Simulation summary

crystal & symmetry & case & theory & remark & defect formation energy [eV] \\
\hline
CdSn7O8 & Amm2 & neutral Sn vacancy (site 3 of 5), 32-atom cell, from the pure elements & optB88-vdW & doubtful: it includes the strain energy of another functional's geometry & 2.52 \\
cubic NbCo$_{4}$Cu & #216 & neutral point defect $\mathrm{Co_{Cu}}$, 24-atom cell, μ$_{i}$ = μ$_{i}$(pure element) & HSE06 hybrid DFT & doubtful: it includes the strain energy of another functional's geometry & -0.77 \\
In2Ga3AsSb4 & Imm2 & neutral In vacancy (next to 2 As and 2 Sb), 30-atom cell, from the pure elements & rev-vdW-DF2 & doubtful: it includes the strain energy of another functional's geometry & 1.66 \\
orthorhombic Mg$_{2}$Rh & #63 & neutral point defect $\mathrm{Vac_{Mg}}$ (12-fold site), Mg-rich limit, 36-atom supercell & MS-PBEl & doubtful: it includes the strain energy of another functional's geometry & 0.72 \\